Within r²SCAN, a Ga atom (bonded to 4 O; 3.44 Å from the defect) at an O vacancy with one H 2.2 Å away (charge -1; as H on metal; the missing O was bonded to 1 Ga and 3 Zn; the metals nearest to the vacant site are Zn at 1.5 Å, Zn at 1.9 Å, Zn at 2.1 Å, Ga at 2.3 Å and Ga at 3.4 Å) in a-GaZnO (Ga:Zn = 1:1) (remark: not checked against measurements; a learned potential made the glass; the structure isn't a minimum in HSE06; metals trap two of the electrons; without the cell's charged background, about 0.2 eV higher per unit of positive charge; with the core hole its sign may differ) is found to have a Ga 1s BE shift (initial state only) vs. mean Ga BE of the defect-free film of 0.32 eV and an initial-state Ga 1s core-level shift (CLS) from the same atom's binding energy in the pristine structure of 0.12 eV.
Within harmonic transition-state theory on RPBE//rev-vdW-DF2, the reaction Al(N(CH3)2)2(acac)* → Al(N(CH3)2)(acac)* + N(CH3)2* on Al-terminated NiAl(100) (acac: acetylacetonate) is found to have a log10 of the rate constant of the forward reaction in s⁻¹ at 200 °C of 8.1, a log10 of the rate constant of the forward reaction in s⁻¹ at 300 °C of 9.0, a log10 of the rate constant of the forward reaction in s⁻¹ at 400 °C of 9.6, a log₁₀(k_−1/s⁻¹), reverse step, per site with θ = 1 for each reacting adsorbate, T = 300 °C of 4.2 and a log10 of the reactive uptake coefficient per gas-surface collision at T = 300 °C of 0.0.
OH* on Al/Cu-terminated θ-CuAl2(101) (1.41 nm² surface supercell) was studied in optB88-vdW//rev-vdW-DF2 (remark: not checked against measurements; the surface itself rearranges), where its average formation energy per adsorbate at a coverage of 8.5 nm⁻², relative to gas-phase H2O and H2 equals -1.46 eV.
Within r²SCAN, the 10 non-hydroxyl O atoms (those within 4 Å of the defect) at interstitial H (charge -1; as a hydroxyl; nearest metals Zn at 2.4 Å, In at 2.5 Å, Zn at 2.6 Å, In at 2.7 Å and Zn at 2.7 Å) in a-InZnO (In:Zn = 1:2) (remark: not checked against measurements; a learned potential made the glass; it may ionize in a larger cell; metals trap two of the electrons, and in HSE06 such forms are almost never as stable as charge +1; without the cell's charged background, about 0.2 eV higher per unit of positive charge) is found to have an initial-state contribution to the mean oxygen 1s binding-energy shift from the same atoms in the absence of the defect of -0.04 eV.
Within HSE06 on r2SCAN geometries, an O atom (bonded to 3 In; 3.38 Å from the defect) at interstitial H (charge -1; as a hydroxyl; nearest metals In at 2.1 Å, In at 2.4 Å, In at 2.4 Å, In at 2.7 Å and In at 2.8 Å) in a-InGaO (In:Ga = 2:1) (remark: such values missed their lab check; a learned potential made the glass; the structure isn't a minimum in HSE06; it may ionize in a larger cell; metals trap two of the electrons, and in HSE06 such forms are almost never as stable as charge +1) is found to have a ¹⁷O quadrupolar coupling constant C_Q of 4.75 MHz.
The sulfur-vacancy pair (S_C–V_Si) in 4H-silicon carbide (hk pair with h on the C sublattice and k on the Si sublattice, net magnetic moment 1 μB when the charge is -1 and 0 μB when it is -2) was studied in DD-r2SCAN, where its mass-weighted lattice relaxation ΔQ between the -1 and -2 charge states equals 0.81 amu^½ Å and its maximum displacement of any atom between the q = -1 and q = -2 geometries equals 0.08 Å.
Within transition-state theory on ωB97M-V//r2SCAN+rVV10, the reaction O-W(NtBu)2(NMe2)* + OH → O-W(NtBu)2(OH)* + NMe2 (ligand's substitution by a radical; following O-H* + W(NtBu)2(NMe2)2 → O-W(NtBu)2(NMe2)* + HNMe2; the grafted W is bonded to one O of the surface) on α-cristobalite SiO2(101) with 4.9 single silanols per nm² (1.63 nm² cell) (remark: not checked against measurements; depends on whether the radical takes a hydrogen bond; the products lie above the transition state; the surface has already gained unpaired spins) is found to have a log10 of the rate coefficient in s⁻¹ for crossing the barrier out of the adsorbed state at 100 °C of 8.0, a log10 of the rate coefficient in s⁻¹ for crossing the barrier out of the adsorbed state at 200 °C of 9.2, a log10 of the rate coefficient in s⁻¹ for crossing the barrier out of the adsorbed state at 300 °C of 10.0 and a log10 of the rate coefficient in s⁻¹ for crossing the barrier out of the adsorbed state at 400 °C of 10.5.
Within DD-PBE0 on HSE06 geometries, palladium at the silicon position (Pd_Si) in zincblende SiGe (an ordered alloy, charge -1, spin 1/2, about C1 symmetry, nucleus: Pd with 4 Ge at 2.39 to 2.42 Å, part of the defect and with the most spin) (remark: transition-metal guests' couplings missed their lab check; not the lowest state that a search found; the ground state is unsure; sensitive to the k-mesh; the orbital term is left out, and may be large) is found to have an isotropic ¹⁰⁵Pd hyperfine coupling a of 7.18 MHz and a b(¹⁰⁵Pd) [A∥ = a + 2b] of -18.5 MHz.
an extra Ga atom in amorphous SiO2 of low density (charge +1, mean over cells) was studied in r²SCAN (remark: the glass is a bond-switching model), where its Bader charge of Ga in the initial-state minimum before the hop equals 0.89 e, its net spin moment at the start of migration equals 0.0 μ_B, its first-neighbor distance of Ga at the starting point of the migration path equals 2.44 Å and its host strain energy at the start of the migration path equals 0.35 eV.
Within r2SCAN+rVV10, the reaction Si-H* + Al(OMe)3 → Si-Al(OMe)2* + MeOH (ligand exchange on a hydrogen-ended surface) on (2×1) dimer reconstruction of silicon (100) bearing one chemisorbed hydrogen atom on each dimer atom (1.18 nm² surface cell) is found to have a final-state Al–Si bond length (new bond) of 2.41 Å.
Within ωB97X-D3(BJ), the gas-phase abstraction Sc(Me-amd)3 + H → Sc(CH3NC(CH2)NCH3)(Me-amd)2 + H2 (Me-amd: N,N'-dimethylacetamidinate) is found to have an entropy of reaction at 298 K and 1 bar of 35.0 J/(mol K) and a ΣZPE(products) − ΣZPE(reactants) of -11.7 kJ mol⁻¹.
Within HSE06-D3(BJ) on r2SCAN+rVV10 geometries, a SnS2-supported ZrSSe layer (Se-Zr-S bottom to top) in the registry halfway between AbC AbC and AbC BcA (stacking listed bottom to top, anions in uppercase, layers strained to a common in-plane lattice constant) (remark: not checked against measurements; sensitive to the layer spacing, which this method didn't relax) is found to have a total energy referenced to the AbC AbC stacking order of 36.74 meV per unit cell.
Within HSE06, molybdenum at the gallium position (Mo_Ga) in zincblende gallium arsenide (ground-state structure at each charge state q) (remark: a charge isn't stable at this strain) is found to have an E_f(strained) − E_f(unstrained) for q = -1 at E_F = E_VBM, hydrostatic ΔV/V_0 = +1.5% of -14 meV, an E_f(ε) − E_f(0) for charge state q = -1 with E_F at the VBM, biaxial strain ε = +2% in the (001) plane, most favorable orientation of -165 meV and a formation energy at +1% strain under [110] uniaxial stress relative to the unstrained crystal, charge state -1, energetically most favourable orientation, Fermi level at the valence band maximum of -40 meV.
Within HSE06, interstitial H near the interface of HfO2 on GaN(0001) (5.1 Å into the GaN from interface 2, the N face, (000-1), of GaN against HfO2, bonded to 1 N at charge +1, bonded to 3 Ga at charge -1) (remark: one site in one model; one charge is only metastable; this method missed its lab check; includes rebonding) is found to have a Franck–Condon (vertical) charge transition level, 0 → +1, above the GaN valence band edge of 0.00 eV, an E_relax after vertical transition (0 → +1) of 4.27 eV and a 1D configuration coordinate offset ΔQ, charge states +1/0 of 12.0 amu^½ Å.
a single silicon vacancy near the boundary between SiO2 and (110) Si0.75Ge0.25 epitaxially strained to Si (z = 2.6 Å into Si0.75Ge0.25, with z = 0 at interface 2, site surrounded by 2 Ge and 2 Si nearest neighbours) was studied in r²SCAN (remark: one site in one model; shallow levels aren't counted; includes a wider rearrangement of the stack), where its equilibrium trap charge state with the Fermi level at E_v of Si0.75Ge0.25 equals 0.00 e and its thermodynamically stable charge state at E_F = E_CBM in Si0.75Ge0.25 equals -1 e.
EtOH adsorbed on AlN(0001), with OH on three in four of the top Al atoms and H2O on the rest (coverage 1.00 × 10¹⁴ cm⁻², molecular state) was studied in r2SCAN+rVV10 (remark: the slab has an unscreened polarization field; the surface is metastable, as it has a lower form), where its energy cost of deforming the surface to its adsorbed geometry equals 0.33 eV, its adsorbate contribution to the deformation energy equals 0.06 eV, its interaction energy (E_int) of the distorted fragments, adsorbate and surface equals -1.21 eV and its nonlocal vdW term of the adsorption energy equals -0.20 eV.